Calculated properties

MoPt3 (I4/mmm) / DFT-HSE06 / calculated band gap Eg: 0.00 eV
ZrMnP(010) surface (Pnma), 5.4 Å thin film / HSE12 / calculated band gap Eg: 0.00 eV
Ag2HgSI2 (Cmc21) / evGW@r2SCAN / calculated band gap Eg: 2.96 eV
YWN3 (C2/m), (010) surface, 7.1 Å film / vdW-DF-cx / calculated band gap Eg: 0.93 eV
Sc2PtPd, (110) film, around 9 angstroms thick, outermost palladium swapped out for lithium / HISS+SOC / calculated band gap Eg: 0.00 eV
Cs2CuAuBr6(100) surface (I4/mmm), 3.8 Å thin film / HISS+SOC / calculated band gap Eg: 2.01 eV
ordered InP0.8As0.2(11-20) surface (R-3m), 3.9 Å thin film / HISS (remark: doubtful) / calculated band gap Eg: 0.49 eV
Hf8Al(001) surface (I4/mmm), 8.5 Å thin film / MS-PBEl / calculated band gap Eg: 0.00 eV
Au2Ag6Sb, (010) film, ~13 Å thick, indexed on the ordered crystal's axes, outermost Ag replaced by Mg / DFT-HSE06 / calculated band gap Eg: 0.00 eV
Co2PtNi2, (110) film, about 7 Å thick (on the ordered crystal's own axes) / DFT-HSE06 / calculated band gap Eg: 0.00 eV
Zr2VSe6 (R-3), sheet, 2 monolayers / HISS (remark: doubtful) / calculated band gap Eg: 0.33 eV
Nb3MoRu2, (010) film, film thickness ~13 Å, {110}-oriented with respect to the parent cubic axes, Ni in place of the outermost Ru / DFT-HSE06 / calculated band gap Eg: 0.00 eV
RuCoGa2(110) surface (Fm-3m), 4.1 Å thin film / HSE12s / calculated band gap Eg: 0.00 eV
Sc5GeSe5 (C2/m), (100) surface, 11.4 Å film / HSE03 / calculated band gap Eg: 0.00 eV
Mg3Au2Ag2 (R-3m) / DFT-HSE06 / calculated band gap Eg: 0.00 eV
Ba2CdAsBi (Cmc21) / DFT-HSE06 / calculated band gap Eg: 0.40 eV
LuSn2(001) surface (Cmcm), 8.5 Å thin film / DFT-r2SCAN / calculated band gap Eg: 0.00 eV
ordered Hf0.5Zr1.5Au(110) surface (P4mm), 9.2 Å thin film / DFT-HSE06 / calculated band gap Eg: 0.00 eV
Ba2IrO6(110) surface (Fm-3m), 5.7 Å thin film / DFT-r2SCAN / calculated band gap Eg: 0.00 eV
BeCdSeTe (P3m1) / DFT-HSE06 / calculated band gap Eg: 2.24 eV
FePtNi4 (P2/m) / DFT-HSE06 / calculated band gap Eg: 0.00 eV
MgBe2Zn2S5 (R3m), (11-20) surface, 5.5 Å film / DFT-r2SCAN / calculated band gap Eg: 3.06 eV
DyTlSe2 (R-3m) / DFT-PBEsol / calculated band gap Eg: 0.00 eV
CoPt4Cu5(100) surface (P-1), 8.5 Å thin film / vdW-DF-C09 / calculated band gap Eg: 0.00 eV